When vacancy-compensated Zn-doped Pca2₁ Hf₀.₅Zr₀.₅O₂, Zn on 3.12% of cation sites and vacancies on 1.56% of O sites ((001) film at +2% biaxial strain, one quasi-random Zr16Hf15ZnO63 cell) is calculated with r2SCAN+rVV10, the mean Bader charge of O is -1.35 e.
When a-In-Ga-Zn-O (In:Ga:Zn = 10:1:1) containing an H_i defect (177-atom sample no. 6, Fermi level at the conduction band minimum, against ½H2) is calculated with DD-PBE0 (remark: a learned potential made the glass; the activation energy is too high, to judge by measurements), the lowest formation energy plus long-range migration barrier (charge +1) is -0.05 eV.
When one Na adatom on freestanding perfect 1H-WSe₂ monolayer with the in-plane lattice expanded by 4% biaxially is calculated with rev-vdW-DF2 on r2SCAN+rVV10 geometries (remark: the same calculation in r2SCAN+rVV10 missed its lab check), the binding energy (at its deepest site, against the free atom, positive if bound) is 1.08 eV and the energy relative to the free atom (at the transition state for passing through) is 2.99 eV.
We ran B3LYP-D4/C-PCM on TS3 for Si–O cleavage by HF in the SiO₂ cluster model Si(OH)F₂-OSiH₃ in aqueous solution (6 further explicit waters, etchant at 1 mol/L, associative path; at this point: Si-O breaks) and found that its Si-O distance (bond to the leaving group) is 2.584 Å and its magnitude of the imaginary frequency is 75 cm-1.
We ran DD-r2SCAN on the Va(N)-Va(Al) complex in AlN (net spin 1 μB at charge -1 and 0 μB at charge -2) (remark: such values missed their lab check) and found that its emission width at 0 K (electron capture at charge -1) is 0.59 eV.
We ran HISS on oxygen vacancy near the GeO₂/Ge(001) interface (4.8 Å into the amorphous GeO2 from interface 1, at a site bonded to 2 Ge, Fermi level at the VBM of Ge, against O2 molecules) (remark: one site in one model; not converged with the cell's size; not checked against measurements) and found that its formation energy (charge +2) is 5.36 eV.
When the bond-cleaving attack of HF, accompanied by H₃PO₄, on the Si–N bond of the Si3N4 cluster model Si(NH₂)₃-NHSiH₃ in water (3 further explicit waters, etchant at 1 mol/L, its parts already together, associative path) is calculated with ωB97M-V/SMD//B3LYP-D4 (remark: this method missed its lab check), the electronic energy of the fourth transition state relative to the separated reactants (H transfer) is -202.9 kJ/mol and the electronic energy of the fifth transition state relative to the separated reactants (Si-N breaks) is -170.0 kJ/mol.
When the reaction Rh(hfac)(CO)₂* → Rh(CF₃C(O)CC(CF₃)O)(CO)₂* + H* on Rh(111) precovered with 4.5 C₂H₅ per nm² (1.57 nm² cell, hfac: hexafluoroacetylacetonate) is calculated with rev-vdW-DF2 (remark: this method missed its lab check on clean surfaces' barriers; the barrier may be too high, as the path starts above the reactants' lowest state), the activation barrier from the adsorbed reactant is 1.57 eV, the energy of the transition state relative to the gas-phase reactant is -0.74 eV and the energy of the transition state less that on the clean surface, both relative to the gas is 1.28 eV.
We ran r2SCAN+rVV10 on the band of the rock of CH3 bonded to Si (mixed with the antisymmetric Si-C stretch of CH3 bonded to Si; the 2nd highest in wavenumber of 3 such; 2 modes per cell) at the reacting site after the step Ge-H* + SiMe3(NMe2) → Ge-SiMe3* + HNMe2 on hydrogen-terminated germanium (111) with one hydrogen atom on every surface atom (1.2 nm² cell) (remark: the product may have lower forms) and found that its share of the named motion in the band is 49 %.
When the aqueous conversion of [Au(C2HO4)(H2O)3]²⁺ (square planar, singlet, ligand bound by 1 carboxyl O, protonated at carboxyl O) to [Au(C2H2O4)(OH)(H2O)2]²⁺ (square planar, singlet, ligand bound by 1 carboxyl O, protonated at carboxyl O ×2) (balanced by liquid water; ligand, in any protonation state: oxalate) is calculated with PBE0-D3(BJ)/SMD//B3LYP-D4 with no outer waters (remark: not checked against measurements), the standard Gibbs energy change at 25 °C is 6.7 kJ/mol.
When Si on Ga's site next to interstitial H in zinc-blende GaAs in F-43m (charge +1, spin 1/2, about C3v symmetry, nucleus: Si with 1 H at 1.54 Å and 3 As at 2.36 Å, part of the defect, 3.4 Å from the atom with the most spin) is calculated with HSE06 hybrid DFT (remark: this charge is never the stable one; the isotropic part lacks core polarization), the principal ²⁹Si hyperfine value (smallest in size) is -210 MHz, the principal ²⁹Si hyperfine value (middle in size) is -210 MHz and the principal ²⁹Si hyperfine value (largest in size) is -291 MHz.
We ran r2SCAN+rVV10 on the reaction Zr* + 4 F* + 3 CH3OH(g) → Zr vacancy + ZrF(OCH3)3(g) + 3 HF(g) at a top Zr atom (originally bonded to 6 F; already out on the surface, 6.4 Å from its lattice site) on fluorinated (1̄11) facet of m-ZrO₂ carrying 18.0 F per square nanometre (in a rebuilt form of the surface, 1.33 nm² cell) (remark: this method missed its lab check on which materials etch; the surface has many rebuilt forms, and lower ones may exist; the surface is metastable, as it has a lower form) and found that its overall reaction energy per atom removed is 3.89 eV.
We ran DD-PBE0 on HSE06 geometries on the Y(Al)-C(O) complex in α-Al₂O₃ (charge +3, spin 1/2, about C1 symmetry, nucleus: Y with 9 O at 2.01 to 3.01 Å and 1 C at 2.31 Å, part of the defect, 2.31 Å from the atom with the most spin) (remark: the isotropic part lacks core polarization) and found that its isotropic ⁸⁹Y hyperfine coupling a is -13.5 MHz and its axial ⁸⁹Y hyperfine coupling b (A∥ = a + 2b) is -2.70 MHz.
When the reaction Ni(CH2CHCH2)Cp(g) + 2 chd(g) → Ni(s) + 10/3 C6H6(g) + 3 H2(g) (chd: 1,3-cyclohexadiene) is calculated with optB88-vdW//rev-vdW-DF2 (remark: this method missed its lab check, putting depositions too far uphill), the electronic reaction energy is -1.88 eV, the reaction free energy with each gas at 1 bar (200 °C) is -4.15 eV, the reaction free energy with each gas at 1 bar (300 °C) is -4.51 eV and the reaction free energy with each gas at 1 bar (400 °C) is -4.88 eV.
When a Ti atom (bonded to 4 N, and to 2 Si of the surface) of intact adsorbed Ti(NMe2)4 on bare C54-TiSi2(001) (coverage 0.64 per nm²) is calculated with PBEsol ΔSCF on r2SCAN+rVV10 geometries (remark: its lab check passed, but had no case like this; the thin slab distorts; the surface is metastable, as it has a lower form; partly dissociated, with a bond stretched by over 18%; its calibration, in a metal, may not carry over; less sure for a transition metal in a compound), the core-level Ti 2p3/2 binding energy (from the Fermi level, calibrated to one measured line) is 454.94 eV.
We ran rev-vdW-DF2 on the band of the O-H stretch of OH bonded to Hf (one mode per cell) at the reacting site before the step O-H* + HfCl4 → O-HfCl3* + HCl on amorphous HfO2 with 6.7 OH per nm² (1.2 nm² cell) (remark: such values missed their lab check in r2SCAN+rVV10; one small patch, and a learned potential made the glass) and found that its harmonic wavenumber is 3722 cm-1.
When V_O + H near the interface of a-Al₂O₃ on a-SiO₂ (5.2 Å into the amorphous Al2O3 from interface 1) is calculated with HSE06 hybrid DFT (remark: one site in one model; not checked against measurements), the binding energy (positive if bound) relative to interstitial H 2.1 Å into the amorphous Al2O3 (Fermi level at the CBM of amorphous Al2O3) is -0.99 eV.
When an extra K atom in amorphous Ti35Al15N50 (relaxed from the largest voids, mean over sites) is calculated with r2SCAN meta-GGA (remark: this method missed its lab check; a learned potential made the glass; single hops understate the barrier to diffusion), the barrier of the easiest single hop is 2.06 eV and the solution energy at the easiest hop's saddle (against bulk K) is 4.20 eV.
When one impact of a neutral 25 eV H atom on rearranged form of amorphous Si3N4 with NH2 and NH (incident along the normal, aimed at a point 0.1 Å from the highest Si atom, on a line that passes 0.60 Å from H 0.7 Å above the top and 0.66 Å from N at the top, slab at 0 K, depths below the host's highest atom, negative above it) is calculated with r2SCAN molecular dynamics (remark: one trajectory, not a mean; a learned potential made the glass), the distance from the projectile to its nearest atom (at 22.2 fs) is 2.99 Å.
When gaseous NiHCl (name: chlorohydridonickel) is calculated with G0W0@ωB97X-D3(BJ)//ωB97X-D3(BJ) (remark: not checked against measurements), the binding energy of occupied level 1 (counted from the highest, with levels of like energy grouped) is 11.2 eV, the binding energy of occupied level 2 (counted from the highest, with levels of like energy grouped) is 11.3 eV, the binding energy of occupied level 3 (counted from the highest, with levels of like energy grouped) is 11.4 eV, the binding energy of occupied level 4 (counted from the highest, with levels of like energy grouped) is 11.7 eV, the binding energy of occupied level 5 (counted from the highest, with levels of like energy grouped) is 11.8 eV and the binding energy of occupied level 6 (counted from the highest, with levels of like energy grouped) is 12.3 eV.
When vacancy-mediated Sn diffusion in Ru₂Al₃ in #139 (starting from Sn on Ru's site and a vacancy of Ru, whose lowest pair has Sn moved to Al's site) is calculated with r2SCAN meta-GGA (remark: not checked against measurements; the host rearranges differently round the pair and the lone vacancy), the solute-vacancy binding energy (positive if they attract) is 0.57 eV.
When Ni segregated to the coincidence interface between Rh(111) and N-terminated wurtzite AlN(0001̄) (one solute atom per 0.75 nm², matched at 4:3 surface cells, rotated by 30°, AlN strained by -0.1% and -0.1%) is calculated with RPBE (remark: the same calculation in r2SCAN missed its lab check; an idealized interface, with no sites tried inside the AlN; includes a transfer of charge that parted faces wouldn't have), the Rice-Wang change in the work of separation per solute atom (negative if embrittling) (solute on the AlN fracture surface) is -0.53 eV.
We ran BEEF-vdW on rev-vdW-DF2 geometries on an ordered monolayer of the carboxylic acid C13H23F3O2 (R-COOH → RCOO* + ½ H2, R = 12,12,12-trifluorododecyl) on adsorbate-free Al(111) surface (3.63 molecules per nm², 1 per cell) (remark: not checked against measurements; a thicker slab binds a little more weakly) and found that its reaction energy per molecule (from the uncoated surface and the gas, negative if favourable) is -2.59 eV.
When outward diffusion of B at the Al/Rh-terminated RhAl(110) surface (1.3 B atoms/nm², from its most stable site up to 2.15 Å deep to that on the surface) is calculated with BEEF-vdW + harmonic transition-state theory on rescaled rev-vdW-DF2 geometries and vibrations (remark: not checked against measurements; run without spin, though it may be magnetic), the log10 of the rate constant in s⁻¹ (200 °C) is 12.0, the log10 of the rate constant in s⁻¹ (300 °C) is 12.1 and the log10 of the rate constant in s⁻¹ (400 °C) is 12.2.